At the HSE06//r²SCAN+rVV10 level, initially bare α-MoO3(010), after adsorbing 10.8 HF per nm² (1.29 nm² cell) (remark: a rebuilt layer, which a real surface needn't reach; the slab may be too thin) shows a VBM of the upper half of the slab vs. vacuum of -9.51 eV and a vacuum-referenced CBM projected on the upper half of the slab of -6.09 eV.
At the harmonic transition-state theory on RPBE//rev-vdW-DF2 level, the reaction Cl2* → 2 Cl* on Si-terminated NiSi2(111) (remark: no saddle, as the path falls straight to the products; a reactant or product has no intact minimum) shows a log10 of the reverse reaction rate per site in s⁻¹ at unit coverages and 300 °C of -17.4.
At the optB86b-vdW on r²SCAN geometries level, vacancy-assisted aluminum migration in NbC in No. 225 (on the C sublattice, in a pair with one C vacancy) (remark: not checked against measurements; activation energies built on it missed their lab check) shows a migration energy for three-dimensional diffusion of 2.08 eV and a maximum saddle-point energy of the dopant-moving jumps, with the lowest dopant–vacancy pair as zero of 1.73 eV.
According to harmonic transition-state theory on r²SCAN+rVV10//rev-vdW-DF2, CNH$_2$_ads → CNH_ads + H_ads on silicon-terminated TiSi$_2$(111) with the C54 structure (remark: the same calculation in rev-vdW-DF2 missed its lab check on barriers) has a log10 of the forward rate constant in s⁻¹ at 200 °C of 3.2, a log10 of the forward rate constant in s⁻¹ at 300 °C of 4.9 and a log10 of the forward rate constant in s⁻¹ at 400 °C of 6.1.
At the CCSD(T)-corrected RPA+rSE//r²SCAN+rVV10 level, the AlCl3 adsorption complex on an amorphous SiO2 surface carrying Si-CH3 groups (4.1 groups/nm²) (coverage 0.69 × 10¹⁴ cm⁻², molecular state) (remark: not checked against measurements; one small patch, and a learned potential made the glass; counts from the monomer, though the vapour can be largely dimers) shows an adsorption energy E$_{ads}$ (negative = exothermic) of -1.26 eV.
According to r²SCAN-D4//ωB97X-D3(BJ), the Cl-loss channel forming YCl$_2$⁻ in DEA to gaseous YCl$_3$ (remark: not checked against measurements) has a 0 K thermochemical threshold energy of 4.13 eV.
According to PBEsol ΔSCF on r²SCAN+rVV10 geometries, an O atom (bonded to C) of intact adsorbed CO on Ir(111), with a quarter layer of O in fcc hollows (2×2) (coverage 0.98 per nm²) has an O 1s BE (vs. E$_F$, one-point calibration to experiment) of 532.15 eV.
At the r2SCAN level, an H atom (of a hydroxyl; nearest O at 0.980 and 2.02 Å; its O has In at 2.22 Å (which has 4 O), In at 2.28 Å (5 O), In at 2.47 Å (6 O)) at an O vacancy holding two H (charge +2; as one H on metal and a hydroxyl; the missing O was bonded to 4 In; nearest metals In at 2.0 Å, In at 2.1 Å, In at 2.7 Å, In at 2.8 Å and In at 3.8 Å) in amorphous In2O3 (remark: such values missed their lab check, which had only other elements; a learned potential made the glass) shows a ²H quadrupole coupling C_Q (eQV_zz/h) of 0.257 MHz and a η (EFG) of 0.06.
At the rev-vdW-DF2 level, N$_2$H$_4$* decomposition to NH$_2$NH* and H* on the (0001) face of ruthenium carrying 2.5 acetylacetonate groups per square nanometer (1.59 nm² cell, acac: acetylacetonate) (remark: this method missed its lab check on clean surfaces' barriers; the barrier may be too high, as the path starts above the reactants' lowest state; any barrier to entering the layer is left out) shows a transition-state energy relative to the gas-phase reactant of -1.07 eV.
According to r²SCAN+rVV10, the reaction AsH3(g) → AsH2* + H* (dissociative adsorption) at the two atoms of one dimer (bare Si and bare Si) on adsorbate-free Si(001)-(2×1) (2.36 nm² slab cell) has a transition-state interatomic distance of the As–Si bond made in the reaction of 2.40 Å, a transition-state interatomic distance of the H–Si bond made in the reaction of 2.14 Å, a d(As–H) at the TS (bond cleaved) of 1.64 Å and a lower-bound estimate of the transition structure's imaginary frequency of 852 cm⁻¹.
According to optB88-vdW//rev-vdW-DF2, I atom transfer from adsorbed SiClI$_2$ to the Si-terminated CoSi$_2$(111) surface, leaving SiClI* (remark: not checked against measurements) has an energy change of the surface reaction, each species adsorbed on its own of -0.35 eV.
According to ωB97M-V/C-PCM//B3LYP-D4, Ge–Ge bond rupture on OH⁻ attack in aqueous medium (germanium represented by the cluster GeH(GeH$_3$)(OH)–GeH$_3$) (associative attack at 1 molar etchant, with 3 more water molecules included explicitly) (remark: this method missed its lab check; the change with temperature is unreliable; ωB97M-V's barriers for Ge and SiGe are far above those from measured etch rates) has a log10(k$_{Eyring}$/s⁻¹) per bond at 80 °C with 1 mol/L etchant of 1.0.
According to ωB97M-V//r²SCAN+rVV10, the reaction BCl3 → BCl2* + Cl* (with further changes of bonds, opening one of the surface's Si-Ge bonds) on Cl-covered Si$_{0.5}$Ge$_{0.5}$(100)-(2×1) in which both atoms of every dimer carry one Cl each (lateral cell area: 1.22 nm²) (remark: not checked against measurements; one random arrangement of the alloy; other bonds change too) has a reaction energy before product desorption, relative to the separated reactants of 0.75 eV.
According to rev-vdW-DF2, atomic Ni adsorbed on Al/Ni-terminated NiAl(110) has a shortest bond between an Ni atom of the adsorbate and an Ni atom of the surface of 2.30 Å and a minimum bond length from adsorbed-species nickel to surface aluminum of 2.43 Å.
At the r²SCAN+rVV10 level, the reconstructed fluorinated wurtzite ZnO(10-10) surface bearing F, after replacement of 1.5 O atoms per nm² with 2 F each (lateral cell area of 1.34 nm²) (remark: a rebuilt layer, which a real surface needn't reach; from a provisional projection) shows a bond-averaged F–Zn ICOHP for added F with 3-fold Zn coordination and at least one bonded Zn more than 0.6 Å above it of -1.10 eV and a mean F–Zn bond index ICOBI for added F located more than 0.6 Å below the topmost of its 3 bonded Zn of 0.11.
At the PBE0-D3(BJ) level, the gas-phase reaction ZnEt2 → ZnHEt + C2H4 (remark: not checked against measurements) shows a ΔH‡_298K for a single step of 184.2 kJ mol⁻¹ and an activation entropy ΔS‡ at T = 298 K and p = 1 bar for a single step of -16 J/(mol K).